Computed values

Formula	Space group	Functional	Result
La₄ON₃	Pm3̄m	r²SCAN	bulk elastic modulus 134 GPa
TiAu₉	C2/m	r²SCAN	L* (CIELAB colour) 87; colour parameter a* -2; b* coordinate in CIELAB colour space 6; CIELAB chroma 6
Fr3Mn2Br8	R-3m	r²SCAN	average spin moment ms per Mn site including the moments it induces 4.49 μ_B
TlRh(CO₃)₂	R3̄	r²SCAN	splitting of the top two valence bands 0.37 eV
SrNi₂(PO₄)₂	R3̄	r²SCAN+U	average spin moment ms per Ni site including the moments it induces 2 μ_B
AgSnIrS₃	Cmcm	r²SCAN	formation energy from the elements -0.38 eV/atom
sodium hexafluoroplumbate (Na₂PbF₆)	P3̄1m	r²SCAN	average Bader volume of Na 8.0 Å^3; average Bader volume of Pb 12.9 Å^3; average Bader volume of F 16.4 Å^3
InNpO4	Cmmm	r²SCAN+U	5f orbital population per Np atom (occupied states) 3.6; occupied Np 5f band centre relative to the VBM -1.64 eV; 2p orbital population per O atom (occupied states) 4.7; occupied O 2p band centre relative to the VBM -3.08 eV